Calculated properties

Crystal; Symmetry; System; Functional; Surface energy per unit area [J/m²]; experimental value
YMg2Si2; P4/mmm; (102)-oriented surface; r2SCAN; 1.13; -
diamond cubic Si; -; (100)-oriented surface; r2SCAN; 1.49; surface energy 1.36 J/m² (diamond, single crystal, (100) face)